Calculated properties

formula; symmetry; case; theory; remark; normal Hall coefficient at 295 K (low field along a, negative for n-type conduction) [×10⁻¹⁰ m³/C]; ordinary part of the weak-field Hall coefficient at 295 K for H//c (RH < 0 if electron-like) [×10⁻¹⁰ m³/C]; ordinary RH at 295 K (low-field limit, directional average, negative if electron-like) [×10⁻¹⁰ m³/C]
BaGaGe; P6_3/mmc; DFT-r2SCAN optimised crystal structure; r2SCAN with spin–orbit coupling + Boltzmann transport with a constant relaxation time; "the same calculation in r2SCAN missed its lab check on Hall coefficients for a constant mean free path; a component's sign depends on the scattering that is assumed"; 0.977; -14.4; -4.13
Hf2SnC MAX phase; -; DFT-r2SCAN optimised crystal structure; r2SCAN with spin–orbit coupling + Boltzmann transport with a constant relaxation time; the same calculation in r2SCAN missed its lab check on Hall coefficients for a constant mean free path; -3.77; -1.09; -2.88